Computed values

Compound & Space group & Case & Method & Result & measured \\
\hline
L21 TiCo$_{2}$Al & - & - & PBEsol & net moment 0.2 μB/atom & saturation moment per atom 0.177 μB (at 4.2 or 5 K) \\
hexagonal scandium nitride Sc$_{2}$N & P6$_{3}$mc & biaxially strained by +3.6% in the (11$\bar{2}$0) plane & PBEsol & volume 17 Å³/atom & - \\
monoclinic Cu$_{2}$Ga$_{2}$STe$_{3}$ & C2 & - & r2SCAN+D3(BJ)-ATM & mean electron mass 0.10 m_e & - \\
orthorhombic intermetallic NiAg$_{5}$ & Cmmm & biaxially strained by -0.75% in the (001) plane & PBEsol & density of states within about 0.2 eV of the Fermi level 0.390 states/eV per atom; energy relative to the unstrained cell 0.565 meV/atom; mean in-plane stress, positive in tension -0.781 GPa & - \\